First-principles data

| Formula | Symmetry | Case | Functional | Result | expt. |
|---|---|---|---|---|---|
| InSnPN4 | I-4 | - | r2SCAN | net spin moment 0.00 μB/atom | - |
| PaRu2Ga | Fm-3m | - | r2SCAN | net spin moment 0.00 μB/atom | - |
| zirconium(IV) fluoride | P21/c | - | r2SCAN | formation energy from the elements -4.04 eV per atom | ZrF4 (C2/c): formation enthalpy -445 kcal/mol (single crystal, 298 K) |
| K2BiAuO4 | C2/m | - | r2SCAN | mean atomic volume 17.5 Å^3/atom | - |
| V6Ni16Si7 | Fm-3m | - | PBEsol | formation energy from the elements -0.52 eV per atom | - |
| SrAuSn2 | Cmcm | - | r2SCAN | mean atomic volume 27.6 Å^3/atom | - |
| YbBi2O4I | P4/mmm | - | PBEsol | E_g (PBEsol, f bands excluded, Hubbard-I valence) 1.2 eV | - |
| CuMnVO6 | P3 | - | r2SCAN | mean atomic volume 9.5 Å^3/atom | - |
| TiTa2GaC2 | P63/mmc | non-spin-polarized | PBE | mean atomic volume 13.0 Å^3/atom | - |
| UNi2Al3 | P6/mmm | - | r2SCAN | net spin moment 0.00 μB/atom | - |
| hexagonal ε-niobium(III) nitride | - | - | r2SCAN | formation energy from the elements -1.16 eV per atom | NbN (hexagonal): formation enthalpy -55.9 kcal/mol (298 K) |
| CaAgBi | P63/mmc | - | r2SCAN | mean atomic volume 27.3 Å^3/atom | - |
| CsLiBeCl4 | Ama2 | - | PBE | mean atomic volume 30.3 Å^3/atom | - |
| CsPb2BrF4 | P-3m1 | - | HSE06 | formation energy from the elements -2.21 eV per atom | - |
| NbVO2 | R-3m | - | r2SCAN | formation energy from the elements -2.19 eV per atom | - |
| MnUO4 | Imma | - | r2SCAN+U | net spin moment 0.83 μB/atom | - |